Simulation summary

Compound	Case	Method	Remark	Result
the gas-phase oxidative addition Ni(CO)3 + PH3 → NiH(PH2)(CO)3	-	ωB97M-V//ωB97X-D3(BJ)	this method missed its lab check on activation energies; a far lower saddle may exist	transition-state enthalpy at 298 K (relative to the separated reactants, singlet path, step 2 of 2) 117.4 kJ/mol
gas-phase reaction of Pt(CH₃)₂(CO) with HBr giving the oxidative-addition product PtH(CH₃)₂Br(CO)	-	r²SCAN-D4//ωB97X-D3(BJ)	the same calculation in ωB97M-V missed its lab check on activation energies; part of the path wasn't followed, so the barrier may be higher	transition-state enthalpy at 298 K (relative to the separated reactants, singlet path) -49.7 kJ/mol
the gas-phase ligand exchange MoH(O)2Br + AlH3 → MoH2(O)2 + AlH2Br	-	CCSD(T)//ωB97X-D3(BJ)	not checked against measurements; its basis overbinds saddles with such heavy atoms, so the barrier is probably too low	transition-state enthalpy at 298 K (relative to the separated reactants, singlet path, step 2 of 2) -123.7 kJ/mol
gas-phase silylation Pt(CH₃)₂(1,5-C8H12) + Si₂Cl₆ → Pt(SiCl₃)(CH₃)(1,5-C8H12) + SiCl₃CH₃	cod: 1,5-cyclooctadiene	PBE0-D3(BJ)//ωB97X-D3(BJ)	not checked against measurements; part of the path wasn't followed, so the barrier may be higher	transition-state enthalpy at 298 K (relative to the separated reactants, singlet path, step 1 of 2) 117.1 kJ/mol
the gas-phase protolysis PtF6 + CH3OH → Pt(CH3O)F5 + HF	-	ωB97M-V//ωB97X-D3(BJ)	this method missed its lab check on activation energies; strong spin-orbit coupling is left out	transition-state enthalpy at 298 K (relative to the separated reactants, triplet path, step 2 of 2) -62.2 kJ/mol
the gas-phase ligand exchange Ir(acac)(cod) + TiCl4 → Ir(cod)Cl + Ti(acac)Cl3	acac: acetylacetonate, cod: 1,5-cyclooctadiene	r²SCAN-D4//ωB97X-D3(BJ)	not checked against measurements	transition-state enthalpy at 298 K (relative to the separated reactants, singlet path, step 2 of 2) 4.3 kJ/mol
gas-phase reaction RuCp2 + Si(NH2)(OSiH3)3 → Ru(NH2)Cp + Si(OSiH3)3(cyclo[CHCHCHCHCH])	second reactant: a molecular model of an amino group on oxide; surface modeled: silicon oxynitride	ωB97M-V//ωB97X-D3(BJ)	not checked against measurements; another of the model's groups binds in the highest saddle, which may lie too low	transition-state enthalpy at 298 K (relative to the separated reactants, singlet path, step 2 of 2) 246.7 kJ/mol
metathesis reaction PtF₆ + SiH₂Cl₂ → PtClF₅ + SiH₂ClF in the gas phase	-	PW6B95-D3(BJ)//ωB97X-D3(BJ)	not checked against measurements; a lower saddle may exist; strong spin-orbit coupling is left out	transition-state enthalpy at 298 K (relative to the separated reactants, triplet path, step 2 of 2) -51.5 kJ/mol
silylation channel of the gas-phase IrCl(CO)₃ + SiH₂Cl₂ reaction leading to Ir(SiHCl₂)(CO)₃ + HCl	-	ωB97M-V//ωB97X-D3(BJ)	not checked against measurements	transition-state enthalpy at 298 K (relative to the separated reactants, singlet path, step 2 of 2) 45.0 kJ/mol
gas-phase ligand metathesis Ir(acac)(CO)₂ + TiCl₄ → IrCl(CO)₂ + Ti(acac)Cl₃	acac: acetylacetonate	ωB97M-V//ωB97X-D3(BJ)	not checked against measurements	transition-state enthalpy at 298 K (relative to the separated reactants, singlet path, step 2 of 2) -42.0 kJ/mol
gas-phase ligand exchange Rh(hfac)(CO)2 + Si2H6 → RhH(CO)2 + CF3C(O)CHC(CF3)OSiH2SiH3	hfac: hexafluoroacetylacetonate	PBE0-D3(BJ)//ωB97X-D3(BJ)	not checked against measurements	transition-state enthalpy at 298 K (relative to the separated reactants, singlet path, step 1 of 2) 49.8 kJ/mol
metathesis reaction NiCl₂ + Al(C₂H₅)₃ → Ni(C₂H₅)Cl + Al(C₂H₅)₂Cl in the gas phase	-	r²SCAN-D4//ωB97X-D3(BJ)	not checked against measurements	transition-state enthalpy at 298 K (relative to the separated reactants, singlet path, step 2 of 2) -130.7 kJ/mol